DFT results

We ran r2SCAN+rVV10 on a single Cu adatom on two layers of pseudomorphic Cu on Ir(111) (remark: this method missed its lab check on metal adatoms; the added element's arrangement is assumed) and found that its adsorption energy from the free atom (negative if bound) is -3.176 eV.

We ran RPBE on an isolated Ru adatom on W(110) with 25% Ir in the top layer (remark: the same calculation in r2SCAN+rVV10 missed its lab check on metal adatoms; the added element's arrangement is assumed) and found that its adsorption energy from the free atom (negative if bound) is -5.984 eV.

When an individual cobalt atom on otherwise adsorbate-free NiSi(010) (Pnma indexing, smallest lattice constant b) is calculated with r2SCAN+rVV10 (remark: this method missed its lab check on metal adatoms; functionals disagree on its spin; the thin slab distorts; the surface is metastable, as it has a lower form), the adsorption energy from the free atom (negative if bound) is -5.031 eV.

We ran RPBE on an isolated Mo adatom on Ta(110) with 25% Bi in the top layer (remark: the same calculation in r2SCAN+rVV10 missed its lab check on metal adatoms; the adatom is metastable, as it's lower once it enters or rearranges the surface; the adatom is partly embedded, or the surface buckles under it; the added element's arrangement is assumed) and found that its adsorption energy from the free atom (negative if bound) is -4.029 eV.